Simulation summary

IrSi (Pnma), interstitial S, under 1 bar each of H2S and H2, if no compound forms; r2SCAN (remark: not checked against measurements); log10 of the sulfur solubility (atoms per host atom) at 100 °C: -44.8; log10 of the sulfur solubility (atoms per host atom) at 400 °C: -26.3; log10 of the sulfur solubility (atoms per host atom) at 800 °C: -17.6
VSi$_2$ (P6$_2$22), sulfur interstitial (S$_{i}$), in equilibrium with H$_2$S and H$_2$ at 1 bar each, compound phases excluded; RPBE on rescaled r2SCAN geometries (remark: not checked against measurements); log10 of the sulfur solubility (atoms per host atom) at 100 °C: -78.6; log10 of the sulfur solubility (atoms per host atom) at 400 °C: -45.0; log10 of the sulfur solubility (atoms per host atom) at 800 °C: -29.3